Calculated properties

When the reaction MoCl5 → MoCl4* + Cl* at a full inhibitor layer of trimethoxy(propyl)silane (bound by Si(nPr)(OMe)3 → SiC5H13O2* + CH2O* + ½ H2; 2.0 per nm²), less one molecule per cell, on bare (110) face of tungsten (supercell area 1.48 nm², p_gas = 10 Pa) is calculated with transition-state theory on rev-vdW-DF2//r2SCAN+rVV10 (remark: not checked against measurements; from a constrained structure, not a true saddle; other bonds change too; the reference layer relaxed to a lower form; with estimated vibrations), the log10 of the reverse rate constant in s⁻¹ (400 °C) is 9.0.
When the reaction HfCp(NMe2)3 → C11H22HfN3* + H* (by C-H scission; HfCp(NMe2)3 = (cyclopentadienyl)tris(dimethylamido)hafnium) at a full inhibitor layer of HCOOH (bound by HCOOH → CHO2* + ½ H2; 7.6 per nm²) on bare (0001) face of ruthenium (supercell area 1.57 nm², p_gas = 10 Pa) is calculated with transition-state theory on r2SCAN+rVV10 (remark: not checked against measurements; a product has no bond to the surface, and might desorb; an unconfirmed saddle; the inhibitors move aside, over an unknown barrier; with estimated vibrations), the log10 of the reverse rate constant in s⁻¹ (250 °C) is 12.9.